| Formula | Space group | Theory | Remark | Formation energy [eV/atom] |
|---|---|---|---|---|
| hexagonal NiPdP | #189 | r²SCAN | - | -0.29 |
| BaY2O3 | C2/m | HSE | - | -2.81 |
| trigonal ZrTa3Al2C2 | #156 | r2SCAN+rVV10 | - | -0.65 |
| monoclinic Be2Zn2Te3Se | #5 | SCAN | doubtful: it includes the strain energy of another functional's geometry | -0.54 |
| tetragonal CdHg2Zn2Se5 | #119 | DFT-LDA | - | -0.44 |
| rhombohedral YCuSTe | #166 | DFT-LDA | - | -1.18 |
| orthorhombic GaAl3P3As | #38 | r²SCAN | - | -0.66 |
| monoclinic ordered La2Se0.75S2.25 | #6 | r²SCAN | - | -2.49 |
| tetragonal SnHg4Se5 | #82 | GGA-PBEsol | - | -0.18 |
| Ti3Ru3IrRh2Al3 | Imm2 | DFT-LDA | doubtful: it includes the strain energy of another functional's geometry | -0.96 |
| tetragonal HfZrMoZn | #99 | HSE | - | -0.17 |
| RbBiSeTe | R3m | r2SCAN+rVV10 | - | -0.82 |